DFT results

When In2AlSb3 [Imm2] is calculated with r2SCAN, the density is 5.191 g/cm³, the mean distance to the nearest neighbour is 2.729 Å, the lattice constant a is 4.542 Å, the lattice constant b is 13.62 Å, the lattice constant c is 6.430 Å and the mean distance from the Al site to its 4 nearest neighbours is 2.690 Å.
When Cu2InGaO4 [P-3m1] (+3.38% shear strain between [1-100] and [0001]) is calculated with HSE06, the calculated band gap is 1.86 eV.
When CrFeCoSi [F-43m, cubic] (at 10 gigapascals) is calculated with MACE-MPA-0 (machine-learned potential), the volume is 10.5 Å³/atom.
When InScAl2N4 [P3m1, trigonal] (-1% (10-10) biaxial strain) is calculated with SevenNet-l3i5 (machine-learned potential), the volume is 12.8 Å³/atom.